Simulation summary

| formula | symmetry | theory | result |
|---|---|---|---|
| La13Zn2 | P-1 | r2SCAN | lattice parameter a 6.663 Å; lattice constant b 8.812 Å; length of lattice vector c 9.658 Å |
| tetragonal Au₂GaSb | I4̄2d | PBEsol | lattice parameter a 4.507 Å; length of lattice vector c 16.75 Å; mass density 11.43 g/cm^3; average distance from each atom to its closest neighbor 2.600 Å; min. internuclear distance 2.565 Å |